InB4Sb5 (Cm, #8) / DFT (r2SCAN) / calculated band gap: 0.0 eV